Computed values

DFT (PBEsol) predicts that CsRbS in R-3m has a volume per atom of 40 Å^3/atom.